Calculated properties

Compound & Symmetry & Method & Phonon-limited resistivity at 300 K [μΩ cm] \\
\hline
L10 TiGa & P4/mmm, #123 & r2SCAN meta-GGA & 15.1 \\